Calculated properties

Formula; Space group; Method; Rigidity modulus [GPa]; E-modulus [GPa]; observed
Ti5Ge2C3; R-3m; r²SCAN; 131; 317; -
MnSnF6; R-3; r²SCAN+rVV10; 23; 54; -
Pd4Au; I4/m; r²SCAN; 47; 129; -
SrRh2B2; Fddd; r²SCAN; 63; 166; -
AgRhTe4; P2_1/c; r²SCAN; 32; 82; -
Ni2FeSbO6; R3; r²SCAN; 88; 231; -
Y3VO6; Ibca; r²SCAN; 67; 175; -
stannite-type CuZn2InSe4; -; r²SCAN+rVV10; 26; 69; -
NaCo2(SeO4)2(OH)·H2O; Cm; r²SCAN+U; 32; 82; -
RbHoTe4; P4/nbm; r²SCAN+U; 18; 44; -
Ta5Ge3; I4/mcm; r²SCAN; 119; 301; -
cadmoselite (CdSe); -; r²SCAN+rVV10; 14; 39; shear modulus = 15.3 GPa, Young's modulus = 42 GPa
Ga2O3; Pbcn; r²SCAN; 108; 281; Ga2O3 (β, C2/m): shear modulus = 88 GPa (298 K, Voigt average of measured single-crystal stiffnesses), Young's modulus = 228 GPa (Voigt average from measured single-crystal stiffnesses)
orthorhombic NaTaO3; Pnma; r²SCAN; 103; 247; -
Cu3In2GaSe6; C2; r²SCAN; 26; 68; -
Rb2SeO4; Pnma; r²SCAN; 13; 34; -
La5RhGa2; Pbam; r²SCAN+rVV10; 17; 46; -
tetragonal PbTiO3; -; GGA-PBEsol; 41; 104; Young's modulus = 81 GPa (298 K)
Nb6Co16Si7; Fm-3m; r²SCAN; 134; 336; -
Nd2Ru3Pd; R-3m; r²SCAN; 43; 119; -
AlZr4N3; P6_3/mmc; GGA-PBEsol; 123; 303; -
CdGaON; Pmc21; r²SCAN; 42; 115; -
RbLiCrO4; P31c; r²SCAN; 15; 39; -
Sb2OSeS; C2/m; r²SCAN+rVV10; 20; 49; -